Calculations on 237Np Mössbauer spectroscopy of Pb2CoNpO8 (Cmmm, orthorhombic) with r²SCAN yield an isomer shift against NpAl2 (Np) of -59 mm/s.